DFT results

compound; space group; theory; CIE L*; a* value; CIE b*; chroma (C*_ab)
tetragonal Sr₃ScIn₄; P4/mmm, No. 123; r²SCAN; 80; 0.00; 3; 3